DFT results

Q: What does r2SCAN give for monoclinic K3SrPu2O9 (Cm)?
A: The calculated minimum vertical gap between the valence and conduction bands is 0.77 eV and the calculated fundamental gap including spin–orbit effects is 0.50 eV.

Task: estimate the HSE06 result for trigonal CaSnF6 (P312).
Answer: calculated minimum vertical gap between the valence and conduction bands 8.08 eV, calculated fundamental gap including spin–orbit effects 8.02 eV and calculated Eg^dir (with SOC) 8.07 eV